First-principles data

hybrid DFT (HSE06) predicts that a K2PuCl6(001) slab (space group C2/m) (12.0 Å thick film) (remark: doubtful: the cells may differ in a second way, such as a distortion that only some of them made, so their differences needn't come from the stated change) has an ionization energy of 7.88 eV.
DFT (r2SCAN) gives a FrAlPo2(001) slab (space group C2/c) (12.3 Å thick film) an ionization energy of 4.80 eV.
GAM predicts that a SnGe4Si(010) slab (space group Cm) (6.1 Å film with H-terminated surfaces) has an ionization energy of 4.55 eV.
DFT (r2SCAN) predicts that a Cu2HgGeSSe3(010) slab (space group Cm) (4.0 Å thick film) has an ionization energy of 5.86 eV.
sX-LDA gives a Pb4SSeTe2(010) slab (space group Cm) (6.6 Å thick film) an ionization energy of 4.85 eV.
DFT (r2SCAN) gives a TlHfS2F(010) slab (space group P2_1/m) (5.5 Å thick film) an ionization energy of 5.69 eV.
DFT (PBEsol) gives the (010) surface of In4NP2As (space group Cm) (4.0 Å film) an ionization energy of 5.48 eV.
hybrid DFT (HSE06) predicts that a Cu2AlBS4(100) slab (space group I-4) (12.7 Å thick film) (remark: doubtful: the cells may differ in a second way, such as a distortion that only some of them made, so their differences needn't come from the stated change) has an ionization energy of 6.55 eV.
hybrid DFT (HSE06) gives a CsZnInP2(110) slab (space group C2/m) (11.9 Å thick film) an ionization energy of 3.51 eV.
r2SCAN+D4 predicts that a Cs2TeO2F4(010) slab (space group C2/m) (12.5 Å thick film) has an ionization energy of 6.29 eV.
TASK predicts that an ultrathin sheet of C3NH5Br has an ionization energy of 7.15 eV.
DFT (r2SCAN) gives a monoclinic ScOF(010) slab (space group P2_1/c) (5.1 Å thick film) an ionization energy of 3.97 eV.
HISS+SOC gives the (110) surface of SrPbSe2 (space group P4/mmm) (15.4 Å film) an ionization energy of 4.59 eV.
HISS predicts that V substituting for Zr in a sheet of Hf2ZrS4Se2 (1 in 4) (remark: doubtful: the run may have ended in a false, metastable or unconverged electronic or spin state) has an ionization energy of 7.07 eV.
HSE12s predicts that a double perovskite Y2CoMnO6(010) slab (11.1 Å thick film) (remark: doubtful: this k-mesh is coarse for a metal) has an ionization energy of 6.62 eV.
optPBE-vdW predicts that an ordered Ge0.6Si0.4(001) slab (space group I4_1/amd) (13.9 Å film with H-terminated surfaces) has an ionization energy of 4.82 eV.